NbSrO2Se in P4/mmm by MACE-MPA-0 (machine-learned potential) -> ΔHf -2.2 eV per atom
VHf2C3 in P21/m by rSCAN (remark: doubtful: it includes the strain energy of another functional's geometry) -> ΔHf -0.9 eV per atom
Ti2MoS2Se4 in P3m1 by DFT (PBE) (remark: doubtful: it includes the strain energy of another functional's geometry) -> ΔHf -0.9 eV per atom
AlGaO3 in R3 by MACE-MPA-0 (machine-learned potential) -> ΔHf -2.6 eV per atom
magnesium dioxide (MgO2) in Fm-3m by RPBE -> ΔHf -0.9 eV per atom [measured: MgO2 (Pa-3): formation enthalpy = -148.9 kcal/mol (298 K)]
InB4Sb5 in R3m by DFT (PBEsol) -> ΔHf 0.4 eV per atom
KFe4Sb12 in Im-3 by DFT (PBE) -> ΔHf -0.1 eV per atom
hafnium(IV) selenide (HfSe2) in P63/mmc by revTPSS (remark: doubtful: it includes the strain energy of another functional's geometry) -> ΔHf -1.2 eV per atom
VTi2Na2O7 in P21/m by PBE+U -> ΔHf -2.9 eV per atom
MoWSSe3 in P3m1 by DFT (PBEsol) (remark: doubtful: it includes the strain energy of another functional's geometry) -> ΔHf -0.7 eV per atom
MoW3O12 in R-3 by DFT (r2SCAN) (remark: doubtful: it includes the strain energy of another functional's geometry) -> ΔHf -2.2 eV per atom
TaLa2PO8 in Cm by DFT (PBE) -> ΔHf -2.8 eV per atom